Calculated properties

At the r2SCAN level, a (1 0 -2)-oriented surface of double perovskite La2NiO6Pt shows a surface energy of 1.47 J/m2. According to r2SCAN, O6Pb2TiZr in I4mm, tetragonal has a formation energy of -2.61 eV/atom. According to r2SCAN, La3RuTl in P63/m, hexagonal has a bulk modulus of 34 GPa. According to r2SCAN+U, Fe3Li5O10Ti2 in P1, triclinic has a bulk modulus of 126 GPa.